Computed values

1. Zr2BTe (space group P63/mmc), neutral Zr vacancy, 32-atom cell: LDA D(E) averaged from about 0.4 eV below to about 0.4 eV above E$_F$ 0.500 states/eV per atom